DFT results

Fe$_4$Pt$_2$Pd$_2$Ni, slab cut parallel to the (100) plane, thickness t ≈ 11 Å (ordered-cell indices), Mn substitution at the outermost Pd sites by PBEsol → net moment 1.88 μB/atom
Co5Pd (space group P4/mmm), (110) surface, 7.2 Å film by PBEsol → net moment 1.50 μB/atom
(010)-oriented Fe$_5$As surface (space group Cmmm, No. 65), 17.8 Å thick film by HSE06 → net moment 2.37 μB/atom
CoPt2Cu, (110) film, about 8 Å thick, with Rh for the outermost Co by PBEsol → net moment 0.52 μB/atom
Ta$_3$V$_3$SiGe$_2$ (space group P$\bar{6}$2m, No. 189) by PBEsol → net moment 0.22 μB/atom
(010)-oriented Mn$_2$Rh$_3$Si surface (space group Cmmm, No. 65), 12.6 Å thick film by HSE06 → net moment 1.61 μB/atom
(100)-oriented Cs$_4$RhO$_4$ surface (space group I4/m, No. 87), 8.6 Å thick film by r2SCAN (remark: not the ground state) → net moment 0.33 μB/atom
RhSeSO8 (space group Cm) by r²SCAN+D3(BJ) → net moment 0.09 μB/atom
Rh$_3$CoAl$_4$ (space group P4/mmm, No. 123) by r2SCAN → net moment 0.06 μB/atom
HfVS$_2$Se$_2$ (space group Pm, No. 6), nanosheet, 2 monolayers by vdW-DF2 → net moment 0.18 μB/atom
(010)-oriented O′3-type Na$_3$SbCo$_2$O$_6$ surface, 13.6 Å thick film by r2SCAN → net moment 0.50 μB/atom
(110)-oriented Sc$_5$FeZn$_4$ surface (space group P4/mmm, No. 123), 9.1 Å thick film by HSE12 → net moment 0.01 μB/atom
MnRh$_5$In$_4$ (space group P4/mmm, No. 123) by optB88-vdW → net moment 0.45 μB/atom
LaCo$_4$Si (space group Cmmm, No. 65) by LDA → net moment 0.47 μB/atom
(100)-oriented ErSF surface (space group P4/nmm, No. 129), 3.7 Å thick film by sX-LDA (remark: not the ground state) → net moment 1.00 μB/atom
Mn$_2$Zr$_2$CGe$_2$ (space group I4/mmm, No. 139) by LDA → net moment 0.44 μB/atom